First-principles data

rev-vdW-DF2 run on step CH₃CH(CH₃)OH* → CH₃CH(CH₂)OH* + H* on p-cymene-precovered Ru(0001) (0.6 p-cymene/nm²), 1.59 nm² cell, cymene: p-cymene (remark: this method missed its lab check on clean surfaces' barriers; the clean surface's cell may differ in width) finished: energy of the transition state less that on the clean surface, both relative to the gas = 0.16 eV
HSE run on alpha-quartz SiO2 (P3221), Zr on Si's site next to a vacancy of O, net spin 0 μB at charge 0 and 1 μB at charge -1 (remark: such values missed their lab check) finished: emission width at 0 K (hole capture at charge -1) = 0.61 eV
r²SCAN run on amorphous In-Ga-Zn oxide (In:Ga:Zn = 3:2:1), O atom (bonded to 2 In, 1 Ga and 1 Zn; 3.40 Å from the defect) at an O vacancy holding two H (charge 0; as two H on metals; the missing O was bonded to 2 In and 2 Ga; nearest metals Ga at 1.6 Å, Ga at 1.9 Å, In at 2.9 Å, In at 3.4 Å and In at 3.5 Å) (remark: not checked against measurements; a learned potential made the glass; includes a lasting rearrangement of the glass; with the core hole its sign may differ) finished: initial-state O 1s binding-energy shift (relative to its element's mean in the defect-free film) = 1.04 eV, initial-state O 1s binding-energy shift (relative to the same atom without the defect) = 0.57 eV
TASK run on interstitial hydrogen near the interface between Si₃N₄ and Si(111), 0.6 Å from interface 1 in a-Si₃N₄, bonded to 1 N for q = +1 and to 1 Si for q = -1 (remark: one site in one model; a metastable level in HSE06; its rebonding leaves an atom further out short of a bond; the same calculation in HSE06 missed its lab check) finished: transition level above valence band of Si (0/-1) = 0.35 eV
rev-vdW-DF2 run on ScCp2Cl adsorbed on Al/Sc-terminated Al3Sc(111) precovered with 3.4 CH3CH(CH2)CH3 per nm², slab area 2.03 × 10⁻¹⁴ cm² per cell finished: longest Sc-C bond length within the adsorbate = 2.49 Å, C-C bond length within the adsorbate = 1.42 Å, Sc-Cl bond length within the adsorbate = 2.40 Å
rev-vdW-DF2 run on reaction Co(Me-amd)2* → Co(CH3NC(CH3)NCH2)(Me-amd)* + H* on Co/Si-terminated CoSi(100) precovered with 2.6 Me-amd per nm², 1.56 nm² cell, Me-amd: N,N'-dimethylacetamidinate (remark: the surface itself rearranges; the layer rearranges into a higher form than its reference, and a lower one may exist) finished: C-H distance in the transition state (breaking bond) = 1.59 Å, magnitude of the transition state's imaginary frequency (rigid slab) = 810 cm-1, net Bader charge on the adsorbate in the transition state = -1.36 e, zero-point correction to the forward barrier = -0.25 eV
HSE06 on r2SCAN geometries run on a-Ga₂O₃, O atom (bonded to 3 Ga at 1.88 to 1.96 Å), defect-free quenched configuration #7 (remark: such values missed their lab check; a learned potential made the glass) finished: quadrupole coupling C_Q of ¹⁷O = 4.69 MHz
RPBE//rev-vdW-DF2 run on reaction Mo(PhEt)2* → Mo(PhEt)* + PhEt* on Mo(110) precovered with 9.1 CO per nm², 1.75 nm² cell, PhEt: ethylbenzene (remark: the path may rise further; any barrier to entering the layer is left out; only an estimate, as no saddle converged) finished: energy of the transition state relative to the gas-phase reactant = 2.89 eV
HSE run on interstitial C atom close to the interface between SiO₂ and 4H-SiC(11̄00), 1.1 Å past interface 1 into the amorphous SiO₂, for q = +2 bound to 1 C + 1 O, for q = -2 bound to 1 O (remark: one site in one model; includes a wider rearrangement of the stack; its rebonding leaves an atom further out short of a bond; this method missed its lab check) finished: transition level above valence band of amorphous SiO2 (0/-1) = 4.95 eV, transition level below conduction band of amorphous SiO2 (0/-1) = 2.52 eV
r2SCAN+rVV10 run on bare Si(100), with buckled dimers (p(2×2)), reaction SiH2I2 → SiH2I* + I* (dissociative adsorption), 1.18 nm² cell (remark: its k-points omit Γ, so the gap may be too wide) finished: highest occupied level of the slab (before the step, relative to vacuum) = -5.35 eV, lowest unoccupied level of the slab (before the step, relative to vacuum) = -4.90 eV
DD-RSH-CAM run on AlGa₃P₄ (#215), point defect Pt(Ga), alloy with ordered site occupancies finished: highest stable charge = 1 e
HSE06 ΔSCF on r2SCAN+rVV10 geometries run on fluorinated wurtzite ZnO(10-10), with 11.9 F per nm², S atom (bonded to H and C, and to Zn of the surface) of intact adsorbed EtSH, coverage 0.75 per nm² (remark: its lab check passed, but had no case like this; the surface is metastable, as it has a lower form; a bond of the surface opens) finished: core-level S 2p3/2 binding energy (from the vacuum level of the adsorbate-free surface, calibrated to one measured line) = 171.00 eV
rev-vdW-DF2 run on 4H-SiC(0001), with one OH on each top Si atom, ordered monolayer of the aminosilane C15H35NSi (O-H* + R-SiMe2(NMe2) → O-SiMe2R* + HNMe2, R = undecyl), 2.04 molecules per nm², 1 per cell (remark: this kind of calculation missed its lab check; on the hexagonally stacked one of this polytype's two terraces) finished: monolayer thickness (from the uncoated surface's top atom to the molecules', not counting H) = 8.4 Å
r2SCAN+rVV10 run on β-Si3N4(0001) with 6.0 OH and 6.0 NH per nm², surface N atom (bonded to 2 H and 2 Si; donating an H bond to Cl, donating 2 H bonds to O; 1.3 Å below the adsorbate-free surface's top heavy atom) beside intact adsorbed TaCl5, coverage 0.67 per nm² (remark: the surface is metastable, as it has a lower form; a bond of the surface opens) finished: shortest bond length N-H = 1.03 Å, longest bond length N-H = 1.04 Å, shortest bond length N-Si = 1.82 Å, longest bond length N-Si = 1.84 Å, shortest hydrogen-bond length from H to its acceptor (donated to O) = 1.79 Å, hydrogen-bond length from H to its acceptor (donated to Cl) = 2.56 Å
HSE run on HfO₄Zr (#7), La(Hf)-V(O) associate, polar orthorhombic phase, Hf and Zr in alternate (001) planes, charge -2, spin 1/2, on the O site with 2 Hf and 1 Zr at a mean 2.11 Å, about C1 symmetry, nucleus: Zr with 7 O at 2.04 to 2.33 Å, 6.19 Å from the atom with the most spin (remark: hardly checked against measurements for such a metal; much of the isotropic part may be the PAW potential's error; the isotropic part is numerically unsure by about 3 MHz; the orbital term is left out, and may be large; the isotropic part lacks core polarization) finished: isotropic ⁹¹Zr hyperfine coupling a = 7.14 MHz
RPBE on r2SCAN+rVV10 geometries run on shorted capacitor of polar (Pca21) Hf0.5Zr0.5O2 (001) on Ti-ended TiN(111) and under Ta(110), 8 cation planes thick, ordered alloy, rock-salt TiN and bcc Ta strained to fit the film, abrupt single-domain model, polarization counted from cubic fluorite, polarized toward the top interface (remark: not checked against measurements) finished: out-of-plane electric field in the film (negative if it opposes the polarization) = 3.7 MV/cm
r2SCAN ΔSCF on r2SCAN+rVV10 geometries run on (0001)-oriented α-Al₂O₃ with its surface hydroxylated to 15.3 bridging OH per nm², surface O atom (bonded to H and 2 Al, and to Al of the adsorbate; donating 2 H bonds to O; 0.1 Å above the adsorbate-free surface's top heavy atom) beside intact adsorbed AlH3(NMe3), θ = 0.73 nm⁻² (remark: its lab check passed, but had no case like this) finished: core-level O 1s binding energy (from the vacuum level of the adsorbate-free surface, calibrated to one measured line) = 536.21 eV, core-level O 1s binding-energy shift (relative to the substrate's own line) = 1.97 eV, initial-state part of the O 1s shift (relative to the substrate's own line) = 1.53 eV, final-state (screening) part of the O 1s shift (relative to the substrate's own line) = 0.44 eV
LAK ΔSCF on r2SCAN geometries run on low-density amorphous structure of InGaZnO₄ at 5.53 grams per cubic centimetre, O atom (of a hydroxyl; neighbours Zn at 1.96 Å (which has 5 O), Ga at 2.10 Å (5 O), Zn at 2.40 Å (5 O); H at 0.973 Å; 0.97 Å from the defect) at interstitial H (charge +1; as a hydroxyl; nearest metals Zn at 2.4 Å, Ga at 2.7 Å, Zn at 2.8 Å, Ga at 2.8 Å and Zn at 2.9 Å) (remark: a learned potential made the glass; without the cell's charged background, about 0.2 eV higher per unit of positive charge) finished: core-level O 1s binding-energy shift (relative to its element's mean in the defect-free film) = 1.01 eV
B2GP-PLYP-D3(BJ)//ωB97X-D3(BJ) run on the gas-phase dissociative electron attachment e⁻ + SbH2(OtBu) → SbH(OtBu) + H⁻ (remark: not checked against measurements) finished: thermochemical threshold energy at 0 K = 2.10 eV
r²SCAN run on non-crystalline In–Ga–Zn oxide with [In]:[Ga]:[Zn] = 1:3:2, O atom (bonded to 1 In and 2 Ga; 3.80 Å from the defect) at interstitial H (charge +1; as a hydroxyl; nearest metals Zn at 2.3 Å, Ga at 2.3 Å, Zn at 2.8 Å, Ga at 2.9 Å and Ga at 3.0 Å) (remark: not checked against measurements; a learned potential made the glass; includes a lasting rearrangement of the glass; without the cell's charged background, about 0.2 eV higher per unit of positive charge; with the core hole its sign may differ) finished: initial-state O 1s binding-energy shift (relative to its element's mean in the defect-free film) = 0.67 eV, initial-state O 1s binding-energy shift (relative to the same atom without the defect) = 0.15 eV
G0W0@ωB97X-D3(BJ)//ωB97X-D3(BJ) run on gaseous WOF4(AsH3), name: (arsine)tetrafluorooxotungsten (remark: not checked against measurements) finished: binding energy of occupied level 7 (counted from the highest, with levels of like energy grouped) = 15.7 eV, binding energy of occupied level 8 (counted from the highest, with levels of like energy grouped) = 16.3 eV, binding energy of occupied level 9 (counted from the highest, with levels of like energy grouped) = 17.0 eV, binding energy of occupied level 10 (counted from the highest, with levels of like energy grouped) = 17.4 eV, binding energy of occupied level 11 (counted from the highest, with levels of like energy grouped) = 17.7 eV, binding energy of occupied level 12 (counted from the highest, with levels of like energy grouped) = 18.1 eV
r2SCAN+rVV10 run on fluorinated anatase TiO₂(101) at 10.3 F/nm², reaction Ti(NMe2)* + F* + Ga(NMe2)3(g) → Ti(NMe2)2* + GaF(NMe2)2(g) at a top Ti atom (originally bonded to 4 O and 2 F), periodic surface cell, 1.16 nm² in area (remark: not checked against measurements; a state may be metastable) finished: reaction energy of the ligand's uptake = 0.39 eV
r2SCAN+rVV10//rev-vdW-DF2 run on the reaction Ir(acac)3* → Ir(CH3C(O)CC(CH3)O)(acac)2* + H* on Ir(211) precovered with 5.5 NH per nm², 1.82 nm² cell, acac: acetylacetonate (remark: the same calculation in rev-vdW-DF2 missed its lab check on clean surfaces' barriers; the layer rearranges into a higher form than its reference, and a lower one may exist; the search may have missed a lower arrangement of the layer; any barrier to entering the layer is left out) finished: energy of the transition state relative to the gas-phase reactant = -1.12 eV
DD-PBE0 on HSE06 geometries run on monoclinic HfO2 (P21/c), C on O's site next to Nb on Hf's site, charge -2, spin 1/2, on the O site with 4 Hf at a mean 2.20 Å, about C1 symmetry, nucleus: Nb with 1 C at 1.99 Å and 6 O at 2.10 to 2.36 Å, part of the defect and with the most spin (remark: transition-metal guests' couplings missed their lab check; the orbital term is left out, and may be large) finished: axial ⁹³Nb hyperfine coupling b (A∥ = a + 2b) = -94.1 MHz
ωB97M-V/SMD//B3LYP-D4 run on fourth intermediate in the aqueous cleavage of the In-P bond of In(OH)2(H2O)-PH2 (a cluster model of InP) by acetic acid, 3 further explicit waters, etchant at 1 mol/L, a path on which the metal first binds the new group; at this point: with the bond whole and a new group other than water on the metal finished: In-P Wiberg bond order (bond to the leaving group) = 0.45, intrinsic atomic orbital charge on the central In = 1.45 e, intrinsic atomic orbital charge on the leaving P = 0.20 e
rev-vdW-DF2//r2SCAN+rVV10 run on otherwise H-covered Si(001)-2×1, with one P atom just under the site, reaction SiH2Cl2(g) → SiH2Cl* + Cl* (dissociative adsorption) at the two atoms of one dimer (bare Si and bare Si), 2.36 nm² cell (remark: r2SCAN+rVV10 missed its lab check on barriers; a lower path may exist) finished: activation barrier (from the adsorbed state) = 0.26 eV, overall barrier (largest rise from any state to a later one) = 0.26 eV
HSE run on C (Fd-3m), Tc on C's site, charge 0, spin 1/2, about D2d symmetry, nucleus: C with 4 C at 1.51 to 1.56 Å, 2.57 Å from the atom with the most spin, mean of 4 alike finished: isotropic ¹³C hyperfine coupling a = 37.9 MHz, axial ¹³C hyperfine coupling b (A∥ = a + 2b) = 2.94 MHz, net spin on the atom (in its Voronoi cell) = 0.023 electrons, net s spin on the atom (in its PAW sphere) = 0.005 electrons, net p spin on the atom (in its PAW sphere) = 0.013 electrons
PBE0-D3(BJ)//ωB97X-D3(BJ) run on pre-reaction complex of the gas-phase ligand exchange TiH₃I + BH₃ → TiH₄ + BH₂I, singlet state (remark: not checked against measurements) finished: enthalpy at 298 K relative to the separated reactants = -264.7 kJ/mol
HSE run on hydrogen interstitial near the interface between orthorhombic HfO₂(100) and amorphous Al₂O₃, 3.5 Å from interface 1 in a-Al₂O₃, bonded to 1 O for q = +1 and to 2 Al for q = -1 (remark: one site in one model; its depth differs with its charge; this method missed its lab check) finished: transition level above valence band of orthorhombic HfO2 (+1/-1) = 4.11 eV, transition level below conduction band of orthorhombic HfO2 (+1/-1) = 1.92 eV, transition level above valence band of amorphous Al2O3 (+1/-1) = 3.68 eV, transition level below conduction band of amorphous Al2O3 (+1/-1) = 1.76 eV
PBE0-D3(BJ) on r2SCAN+rVV10 geometries run on GeSe₂ (amorphous), reaction Ge-Se + HF → Ge-F + H-Se of one molecule with one Ge-Se bond, min. found across such bonds (remark: the same calculation in r2SCAN+rVV10 missed its lab check on reaction energies; a learned potential made the glass) finished: reaction energy (from the free gas and the empty glass, negative if favourable) = -0.10 eV
transition-state theory with Eckart tunneling on CCSD(T)//ωB97X-D3(BJ) run on the gas-phase ligand exchange ReF6 + AlH3 → ReHF5 + AlH2F (remark: not checked against measurements; overstated, as the saddle lies below the reactants; strong spin-orbit coupling is left out; its basis overbinds saddles with such heavy atoms, so the barrier is probably too low) finished: log10 of the rate constant in cm³ molecule⁻¹ s⁻¹ (100 °C, high-pressure limit) = -13.3, log10 of the rate constant in cm³ molecule⁻¹ s⁻¹ (200 °C, high-pressure limit) = -13.3, log10 of the rate constant in cm³ molecule⁻¹ s⁻¹ (300 °C, high-pressure limit) = -13.3, log10 of the rate constant in cm³ molecule⁻¹ s⁻¹ (400 °C, high-pressure limit) = -13.3
HSE06 on r2SCAN+rVV10 geometries run on Hf₀.₅Zr₀.₅O₂ + 12.5 at.% Y (cation basis), orthorhombic Pbca, antipolar, with 3.12% of O sites empty to balance the dopant charge, εxx = εyy = +2% referred to the polar phase's (111) plane, this phase's own lowest-energy orientation, one SQS realization, Hf₁₄Zr₁₄Y₄O₆₂ (remark: not checked against measurements; the polar phase is strongly distorted) finished: energy relative to the polar Pca21 film = -7.0 meV per formula unit